First-principles data

## ordered CsCl₀.₆Br₀.₄ (Cmmm, No. 65), ε = +2% along [010], all other strain components zero
MACE-MPA-0 (machine-learned potential) results
total energy per atom referenced to zero strain: 1.056 meV/atom
uniaxial stress (tension positive): 0.421 GPa